Q: What does HSE06 on r2SCAN geometries give for an O atom (bonded to 2 In and 2 Zn at 1.97 to 2.17 Å) in amorphous InGaZnO4 (cooled at 3 K/ps) (defect-free, quenched sample 7) (remark: such values missed their lab check; a learned potential made the glass)?
A: The ¹⁷O quadrupole coupling constant (C_Q) is 2.05 MHz.

Task: estimate the HSE06 result for substitutional germanium on the nitrogen site in wurtzite gallium(III) nitride (spin magnetic moments of 0 and 1 μB in charge states +5 and +4, respectively, metastable in charge state +5) (remark: it has rearranged away from the named sites; the same atoms are lower as another defect; one charge is never the lowest (negative U); an unsure charge correction; one charge would lose its carrier to a band; such energies were too low in their lab check).
Answer: photon energy of vertical emission on electron capture at charge +5, if radiative 2.55 eV and E_opt (vertical), hole photoionization to the valence band from charge +5 0.66 eV

Task: estimate the BEEF-vdW on rescaled rev-vdW-DF2 geometries result for a single antimony solute atom on a substitutional site 1.2 Å below the (110) surface of rhodium (remark: the same calculation in rev-vdW-DF2 missed its lab check on pure metals).
Answer: substitutional impurity formation energy (μ_Sb set by gaseous SbH3 minus 3/2 H2, μ_Rh by bulk solid Rh) -2.51 eV and solute segregation energy (zero at the corresponding site 5.2 Å deep, negative where this site is more stable) -0.64 eV

Q: What does rev-vdW-DF2 give for the reaction Sc(CH3NC(CH3)NCH2)* → Sc* + CH3NC(CH3)NCH2* on Al/Sc-terminated Al3Sc(111) precovered with 12.1 N per nm² (supercell area of 1.16 nm²) (remark: this method missed its lab check on clean surfaces' barriers; the layer has a lower arrangement that the search missed; the surface itself rearranges; counts from the reactant's rearranged layer; the top may be too high, as its layer is in a higher form than the reactant's; may include a further rebuilding of the surface; only an estimate, as no saddle converged; it binds differently on the clean surface; the clean surface's value is doubtful)?
A: The difference in gas-referenced transition-state energy between the covered and clean surfaces (covered − clean) is -2.26 eV.

Task: estimate the ωB97M-V//ωB97X-D3(BJ) result for the gas-phase dissociative electron attachment e⁻ + EtSH → CH2SH⁻ + CH3 (parent molecule: ethanethiol) (remark: not checked against measurements).
Answer: reaction threshold energy from thermochemistry at 0 K 3.00 eV

Task: estimate the r2SCAN on r2SCAN+rVV10 geometries result for a free-standing (100)-cut membrane of rutile-structured TiO2 (P42/mnm) comprising 6 cationic layers (2×2 lateral supercell (A = 54 Å²), top and bottom surfaces each carrying 3 H2O) (remark: not checked against measurements; sensitive to the arrangement of H).
Answer: absolute vacuum-level difference between the two surfaces 0.00 eV

Q: What does r2SCAN give for a Zn atom (bonded to 4 O; 2.66 Å from the defect) at interstitial H (charge -1; as a hydroxyl; nearest metals In at 2.6 Å, Zn at 2.7 Å, In at 2.7 Å, In at 2.7 Å and Zn at 2.8 Å) in indium zinc oxide (amorphous, 2 In per 1 Zn) (remark: not checked against measurements; a learned potential made the glass; it may ionize in a larger cell; metals trap two of the electrons, and in HSE06 such forms are almost never as stable as charge +1; without the cell's charged background, about 0.2 eV higher per unit of positive charge; with the core hole its sign may differ)?
A: The initial-state chemical shift of the Zn 1s binding energy from its mean in the defect-free film is -0.01 eV and the initial-state zinc 1s core-electron binding energy minus that of the same atom without the defect is 0.07 eV.

Task: estimate the scalar-relativistic CCSD(T) result for a free pair of neutral phosphorus and chlorine atoms (lowest state found, referenced to the free atoms) (remark: not checked against measurements).
Answer: energy relative to the separated atoms at R = 0.45 Å 871.7 eV, energy relative to the separated atoms at R = 0.5 Å 646.1 eV, energy relative to the separated atoms at R = 0.6 Å 380.9 eV, energy relative to the separated atoms at R = 0.7 Å 242.9 eV, energy relative to the separated atoms at R = 0.8 Å 163.9 eV and energy relative to the separated atoms at R = 0.9 Å 111.1 eV

Q: What does transition-state theory on ωB97M(2)//PBE0-D3(BJ) give for the gas-phase reaction Zr(NEtMe)4 + H2O → Zr(NEtMe)3(OH) + HNEtMe (remark: not checked against measurements; the reactants first form a complex; the barrier from the reactants' complex may be much higher)?
A: The log10(k′/s⁻¹), with k′ the pseudo-first-order rate constant at 100 Pa co-reactant and 200 °C is 4.6, the log10(k′/s⁻¹), with k′ the pseudo-first-order rate constant at 100 Pa co-reactant and 300 °C is 4.1 and the log10(k′/s⁻¹), with k′ the pseudo-first-order rate constant at 100 Pa co-reactant and 400 °C is 3.8.

Q: What does LAK ΔSCF on r2SCAN geometries give for an added Mo atom (bonded to 4 O at 2.03 to 2.17 Å and 2 Mo at 2.52 to 2.97 Å; 1.9 Å into the amorphous Al2O3 from the electrode's outer plane) at Mo on Al's site (1.9 Å into the amorphous Al2O3 from the electrode's outer plane) in a stack of Mo(110)/a-Al2O3/Mo(110) stack with 6.2 extra O atoms per nm² (remark: atoms' shifts narrowly missed their lab check; one small model of the interface; the stack has a lower, rebuilt form; includes a wider rearrangement of the stack; a final state screened by an electron from the metal, up to 1 eV under the poorly screened one)?
A: The Mo 3d5/2 binding energy relative to the Fermi level, calibrated to one measured line is 228.38 eV and the Mo 3d core-level shift relative to the mean binding energy inside the defect-free electrode is 0.27 eV.

Task: estimate the r2SCAN + T-matrix result for Si on Ga's site in zinc-blende GaSb (space group F-43m) (charge +1) (remark: not checked against measurements; the defect's scattering is probably a little low; a weak resonance can come from the cell's size).
Answer: resonance frequency for phonon scattering 2.6 THz

Task: estimate the ωB97M-V/SMD//B3LYP-D4 result for the wet-chemical oxidation of the Ge-Si bond in SiGe (Ge(SiH3)(OH)2-SiH3 cluster) by aqueous H2O2 containing H3O⁺ (microsolvated by 3 additional waters, 1 M etchant with its components preassociated, oxidation via a stepwise route) (remark: this method missed its lab check; in ωB97M-V/SMD it lies below a neighboring minimum, so is no barrier from that side).
Answer: Gibbs free energy of the first transition state (Si-O bond formation and 2 H transfers) relative to the separated reactants at 25 °C 70.0 kJ/mol

Q: What does harmonic transition-state theory on optB88-vdW//rev-vdW-DF2 give for H2O(ads) → OH(ads) + H(ads) on MoSi2(112) (tetragonal, Si termination, O precoverage 12.1 nm⁻²) (supercell area of 1.24 nm²) (remark: the same calculation in rev-vdW-DF2 missed its lab check on clean surfaces' barriers; the surface itself rearranges; the layer rearranges into a higher form than its reference, and a lower one may exist; the layer has a lower arrangement that the search missed; may include a further rebuilding of the surface)?
A: The common logarithm of the rate constant of the back reaction in s⁻¹ per site, at 300 °C and unit coverages is -0.7.

Q: What does LDA on PBEsol geometries give for randomly distributed O interstitials in Mo3Al (space group Pm-3n, No. 223) (6.2 defects per 100 lattice sites)?
A: The density of states at the Fermi level is 0.50 states/(eV atom).

Q: What does r2SCAN with HSE06 band edges give for substitutional iridium on the hafnium site in monoclinic hafnium dioxide (space group P2_1/c, No. 14)?
A: The 0–0 transition energy for electron capture starting from charge state 0 is 3.09 eV, the relaxation energy for electron capture in charge state 0 is 0.87 eV, the mean phonon energy ħω for electron capture at q = 0 is 65 meV, the HR factor S, lower limit (e⁻ capture, charge state 0) is 13.4, the classical nonradiative multiphonon (NMP) barrier for electron capture in charge state 0 is 1.42 eV and the 300 K emission peak width (FWHM) for capture of a CBM electron by the 0 charge state is 0.61 eV.

Task: estimate the PBEsol result for Si in place of Ni at the NiAl(110) / TaN(0001) (WC-type, Ta-terminated) coincidence interface (solute coverage 1 atom per 1.51 nm², 13:20 coincidence cell, 16.1° rotation, TaN strained 1.5% and -0.6%) (remark: not checked against measurements; an idealized interface, with no sites tried inside the TaN).
Answer: segregation energy at the most stable site, relative to a substitutional site in bulk NiAl (negative = favorable segregation) -1.41 eV